amorphous indium gallium oxide with an atomic In:Ga ratio of 1:1, Ga atom (with a share of the trapped electrons; neighbours O at 1.86, 1.89 and 1.95 Å; nearest metal In at 2.95 Å; 1.62 Å from the defect) at an O vacancy (charge 0; the missing O was bonded to 2 In and 1 Ga; nearest metals Ga at 1.6 Å, In at 2.0 Å, In at 2.3 Å, In at 3.6 Å and In at 3.7 Å)
functional: HSE06 ΔSCF on r2SCAN geometries
remark: not checked against measurements; a learned potential made the glass
ΔE_B(Ga 2p) with respect to the pristine-film Ga average: -0.43 eV